* amorphous In-Ga-Zn-O (In:Ga:Zn = 4:1:1), O atom (bonded to 3 In; 3.81 Å from the defect) at an O vacancy holding one H (charge +1; as H on metal; the missing O was bonded to 4 In; nearest metals In at 2.0 Å, In at 2.1 Å, In at 2.2 Å, In at 2.8 Å and In at 3.7 Å): r2SCAN meta-GGA (remark: such values missed their lab check; a learned potential made the glass) quadrupole coupling C_Q of ¹⁷O 4.76 MHz, field-gradient asymmetry η 0.53
* amorphous In-Ga-Zn oxide (In:Ga:Zn = 5:1:6), O atom (bonded to 1 In and 3 Zn; 3.54 Å from the defect) at an O vacancy (charge +2; the missing O was bonded to 2 In and 1 Zn; nearest metals Zn at 2.1 Å, In at 2.4 Å, In at 2.4 Å, Zn at 3.0 Å and In at 3.3 Å): LAK on r2SCAN geometries (remark: such values missed their lab check; a learned potential made the glass; includes a lasting rearrangement of the glass; the sign means little, as η is near 1) quadrupole coupling C_Q of ¹⁷O -2.13 MHz
* amorphous In-Ga-Zn oxide (In:Ga:Zn = 1:2:1), O atom (bonded to 1 In, 2 Ga and 1 Zn at 1.84 to 2.30 Å), defect-free, quenched sample 1: r2SCAN with semicore states (remark: such values missed their lab check; a learned potential made the glass; the sign means little, as η is near 1) quadrupole coupling C_Q of ¹⁷O 3.70 MHz
* amorphous In-Ga-Zn-O (In:Ga:Zn = 2:1:1), O atom (bonded to 2 In and 1 Ga; 3.15 Å from the defect) at interstitial H (charge -1; as a hydroxyl; nearest metals Ga at 2.4 Å, In at 2.7 Å, In at 2.7 Å, In at 2.8 Å and In at 2.8 Å): LAK on r2SCAN geometries (remark: such values missed their lab check; a learned potential made the glass; metals trap two of the electrons, and in HSE06 such forms are almost never as stable as charge +1) quadrupole coupling C_Q of ¹⁷O 4.41 MHz
* InGaZnO4 (amorphous, low density, 4.75 g/cm³), O atom (bonded to 2 In, 1 Ga and 1 Zn; 3.72 Å from the defect) at interstitial H (charge +1; as a hydroxyl; nearest metals Zn at 2.4 Å, Ga at 2.5 Å, Ga at 2.6 Å, In at 2.8 Å and In at 3.0 Å): LAK on r2SCAN geometries (remark: such values missed their lab check; a learned potential made the glass; includes a lasting rearrangement of the glass) quadrupole coupling C_Q of ¹⁷O -2.89 MHz
* amorphous In-Zn oxide (In:Zn = 5:1), O atom (bonded to 1 In and 3 Zn; 3.57 Å from the defect) at an O vacancy holding one H (charge +1; as H on metal; the missing O was bonded to 1 In and 2 Zn; nearest metals In at 1.8 Å, Zn at 2.1 Å, Zn at 2.7 Å, In at 3.6 Å and In at 3.6 Å): r2SCAN meta-GGA (remark: such values missed their lab check; a learned potential made the glass) quadrupole coupling C_Q of ¹⁷O -2.87 MHz, field-gradient asymmetry η 0.37
* amorphous ternary oxide containing gallium and zinc in a mole ratio of 1 to 2, O atom (bonded to 2 Ga and 1 Zn at 1.87 to 2.04 Å), melt-quench model no. 2, without defects: LAK on r2SCAN geometries (remark: such values missed their lab check; a learned potential made the glass) quadrupole coupling C_Q of ¹⁷O 4.89 MHz
* amorphous In-Ga-Zn-O (In:Ga:Zn = 1:1:2), O atom (bonded to 2 In and 2 Zn at 1.95 to 2.37 Å), melt-quench model no. 4, without defects: r2SCAN meta-GGA (remark: such values missed their lab check; a learned potential made the glass; the sign means little, as η is near 1) quadrupole coupling C_Q of ¹⁷O -1.94 MHz, field-gradient asymmetry η 0.96
* amorphous In-Ga-Zn-O (In:Ga:Zn = 3:1:2), O atom (bonded to 3 In and 1 Zn; 3.12 Å from the defect) at an O vacancy (charge +2; the missing O was bonded to 3 In and 1 Zn; nearest metals In at 2.4 Å, In at 2.4 Å, In at 2.4 Å, Zn at 2.9 Å and In at 3.2 Å): LAK on r2SCAN geometries (remark: such values missed their lab check; a learned potential made the glass) quadrupole coupling C_Q of ¹⁷O 1.64 MHz
* amorphous In-Zn oxide (In:Zn = 1:3), O atom (bonded to 1 In and 3 Zn; 2.63 Å from the defect) at an O vacancy holding two H (charge 0; as two H on metals; the missing O was bonded to 3 In and 1 Zn; nearest metals In at 2.1 Å, Zn at 2.1 Å, In at 2.2 Å, In at 2.6 Å and Zn at 2.9 Å): r2SCAN meta-GGA (remark: such values missed their lab check; a learned potential made the glass) quadrupole coupling C_Q of ¹⁷O 2.57 MHz, field-gradient asymmetry η 0.70
* amorphous In-Ga-Zn oxide (In:Ga:Zn = 1:3:6), O atom (bonded to 1 In, 1 Ga and 1 Zn at 1.84 to 2.05 Å), defect-free, quenched sample 2: LAK on r2SCAN geometries (remark: such values missed their lab check; a learned potential made the glass) quadrupole coupling C_Q of ¹⁷O 5.15 MHz
* amorphous In-Ga-Zn-O (In:Ga:Zn = 1:1:4), O atom (bonded to 1 Ga and 3 Zn at 1.92 to 2.04 Å), melt-quench model no. 3, without defects: HSE06 on r2SCAN geometries (remark: such values missed their lab check; a learned potential made the glass) quadrupole coupling C_Q of ¹⁷O -2.83 MHz
* amorphous ternary oxide containing indium and gallium in a mole ratio of 1 to 1, O atom (bonded to 3 In and 1 Ga; to 2 In and 1 Ga without the defect; 3.25 Å from the defect) at interstitial H (charge -1; as a hydroxyl; nearest metals In at 2.6 Å, In at 2.7 Å, Ga at 2.8 Å, In at 2.8 Å and In at 3.0 Å): LAK on r2SCAN geometries (remark: such values missed their lab check; a learned potential made the glass; the structure isn't a minimum in HSE06; metals trap two of the electrons, and in HSE06 such forms are almost never as stable as charge +1; includes a lasting rearrangement of the glass) quadrupole coupling C_Q of ¹⁷O -1.99 MHz
* amorphous ternary oxide containing indium and zinc in a mole ratio of 1 to 5, O atom (bonded to 4 Zn; 3.63 Å from the defect) at interstitial H (charge -1; as H on metal; nearest metals Zn at 1.6 Å, Zn at 1.9 Å, Zn at 2.4 Å, Zn at 2.4 Å and Zn at 2.9 Å): HSE06 on r2SCAN geometries (remark: such values missed their lab check; a learned potential made the glass; usually not the lowest form at this charge) quadrupole coupling C_Q of ¹⁷O -2.42 MHz
* amorphous In-Ga-Zn-O (In:Ga:Zn = 1:3:2), O atom (bonded to 3 Ga; 3.56 Å from the defect) at an O vacancy holding one H (charge +1; as H on metal; the missing O was bonded to 2 Ga and 1 Zn; nearest metals Ga at 2.0 Å, Ga at 2.0 Å, Zn at 2.9 Å, Ga at 3.2 Å and Ga at 3.3 Å): HSE06 on r2SCAN geometries (remark: such values missed their lab check; a learned potential made the glass) quadrupole coupling C_Q of ¹⁷O 6.58 MHz
* amorphous In-Ga oxide (In:Ga = 1:2), O atom (bonded to 2 In and 1 Ga; 2.03 Å from the defect) at an O vacancy (charge 0; the missing O was bonded to 4 In; nearest metals In at 1.9 Å, In at 2.1 Å, In at 2.2 Å, Ga at 3.3 Å and In at 3.6 Å): HSE06 on r2SCAN geometries (remark: such values missed their lab check; a learned potential made the glass) quadrupole coupling C_Q of ¹⁷O 5.41 MHz